DFT results

Compound & Symmetry & Case & Theory & Remark & Substitution energy E$_{sub}$ [eV] \\
\hline
tetragonal dimanganese boride & I4/mcm & Co-for-Mn substitution, 1/16 substitution & r²SCAN & doubtful: it includes the strain energy of another functional's geometry & -1.78 \\